wurtzite ZnS with Ca on 33.3% of the cation sites, stress-free, one quasi-random Zn32Ca16S48 cell, single domain
functional: r2SCAN+rVV10
remark: not checked against measurements; uncertain, as one strain is very soft
piezoelectric coefficient d33: 22.3 pm/V
piezoelectric coefficient d31: -8.3 pm/V
piezoelectric coefficient d15: -19.8 pm/V

polar orthorhombic (Pca21) ZrO2 with Y on 6.25% of the cation sites and H on 3.12% of the anion sites, stress-free, one quasi-random Zr30Y2O62H2 cell, single domain, axis 1 the long one and 3 along the polarization as counted from fluorite
functional: HSE06
remark: not checked against measurements
piezoelectric coefficient d33: -1.5 pm/V
piezoelectric coefficient d31: -3.7 pm/V
piezoelectric coefficient d32: -2.6 pm/V
piezoelectric coefficient d15: -3.5 pm/V
piezoelectric coefficient d24: 6.9 pm/V
d33,f of a substrate-clamped film along the c axis: -3.29 pm/V

polar orthorhombic (Pca21) Hf0.25Zr0.75O2 with Al on 6.25% of the cation sites and compensating vacancies on 1.56% of the O sites, stress-free, one quasi-random Zr23Hf7Al2O63 cell, single domain, axis 1 the long one and 3 along the polarization as counted from fluorite
functional: r2SCAN
remark: not checked against measurements; functionals disagree widely
piezoelectric coefficient d33: -1.1 pm/V
d33,f of a substrate-clamped film along the c axis: -2.99 pm/V